Simulation summary

## rhombohedral CaMgY2Au4 [R-3m], Ti(Ca) center, on 1 of 4 sublattice sites
DFT-r2SCAN results
substitution energy E_sub: 1.02 eV

## orthorhombic CaMg2CdTeSe3 [Immm]
r2SCANh results
volume per atom: 24.3 Å³ per atom

## orthorhombic Cr3C2 [Cmcm], N(C) center (6-fold site), on 1 of 12 sublattice sites
DFT-r2SCAN results
electronic density of states near the Fermi level (within about 0.4 eV): 0.740 states/eV per atom

## orthorhombic PuPt [Cmcm], neutral Pu(Pt) center, calculated in a cell of 24 atoms
DFT-PBEsol results
electronic density of states near the Fermi level (within about 0.4 eV): 3.259 states/eV per atom
spin polarisation near the Fermi level: 82.48 %
total magnetization of the cell: 71.35 μ_B
largest atomic spin magnetic moment: 5.212 μ_B

## Pb8Te [I4/mmm]
optPBE-vdW results
remark: doubtful: it includes the strain energy of another functional's geometry
formation energy from the elements: -0.01 eV/atom

## orthorhombic Sc6ZnAl5(010) [Cmmm], 21.2 Å thick
SG4 results
work function φ: 3.76 eV

## cubic IrSn2 [Fm-3m], Pd(Ir) center, on 1 of 8 sublattice sites
DFT-PBEsol results
electronic density of states near the Fermi level (within about 0.4 eV): 0.413 states/eV per atom

## monoclinic Ge2OF4 [Cc], neutral H(i) center, calculated in a cell of 28 atoms
MS-PBEl results
total magnetization of the cell: 1 μ_B
largest atomic spin magnetic moment: 0.385 μ_B

## trigonal Pd2SbTe3 [P-3], neutral Pd(Sb) center, calculated in a cell of 36 atoms
DFT-PBEsol results
electronic density of states near the Fermi level (within about 0.4 eV): 0.435 states/eV per atom

## rhombohedral Cr2Pd2C [R-3m]
MACE-MPA-0 (machine-learned potential) results
remark: without LO-TO splitting
top zone-centre optical mode: 576 cm-1

## YNiSn [P31m], As substituting for Sn, 1 in 9
DFT-PBEsol results
substitution energy E_sub: -0.20 eV

## rhombohedral Ba2Pt(11-20) [R-3m], 13.5 Å thick
DFT-HSE06 results
remark: doubtful: it includes the strain energy of another functional's geometry
surface energy: 0.48 J m-2